Q: What does MACE-MPA-0+D3(BJ) (machine-learned potential) give for Ba5CaN2Sb2 (I4/mmm) (remark: doubtful: the cell and its end members may not have kept one structure)?
A: The alloy formation enthalpy from the Pm-3m parent compounds Ca3NSb and Ba3NSb is 36.59 meV/atom.